* Na₂LiMgB₆C₆ (R3): anisotropic Eliashberg theory in r2SCAN superconducting temperature by anisotropic Eliashberg theory in r2SCAN 51.5 K
* Mo₃Re₂Tc₃ (R32): anisotropic Eliashberg theory in r2SCAN superconducting temperature by anisotropic Eliashberg theory in r2SCAN 14.5 K
* TiPt5Hg2 (P4/mmm): anisotropic Eliashberg theory in r2SCAN superconducting temperature by anisotropic Eliashberg theory in r2SCAN 0.0 K
* Sc₂ZrTiN₄ (R-3m): anisotropic Eliashberg theory in r2SCAN superconducting temperature by anisotropic Eliashberg theory in r2SCAN 3.4 K
* ordered Ta₀.₅Nb₀.₅C (R-3m): anisotropic Eliashberg theory in r2SCAN superconducting temperature by anisotropic Eliashberg theory in r2SCAN 12.9 K
* Ir2Si (Fm-3m): anisotropic Eliashberg theory in r2SCAN superconducting temperature by anisotropic Eliashberg theory in r2SCAN 1.8 K
* Zn₃GaAl₅ (P3m1): anisotropic Eliashberg theory in r2SCAN superconducting temperature by anisotropic Eliashberg theory in r2SCAN 0.9 K
* rock salt HoS: anisotropic Eliashberg theory in r2SCAN superconducting temperature by anisotropic Eliashberg theory in r2SCAN 4.0 K